DFT results

DFT (r2SCAN) gives Sr₃Te₄O₁₁ (P-1, no. 2) a computed least direct gap of 3.66 eV and a computed band gap with spin-orbit coupling of 3.60 eV.
hybrid DFT (HSE06) predicts that CsLiVCl₆ (P312, no. 149) has a computed least direct gap of 2.49 eV.